Calculated properties

r²SCAN+U predicts that Cr2O3 (Ia-3) has an electron effective mass for density of states calculations of 1.31 m₀, a minimum interband spacing to the next-higher band over near-edge electron states of 0.35 eV, a minimum directional electron effective mass of 2.17 m₀, an effective electron mass mn* in the direction of largest mass of 2.17 m₀, an energy of the next band above the CBM at the same k-point, relative to the CBM of 0.45 eV and a m*_DOS,h of 9.48 m₀.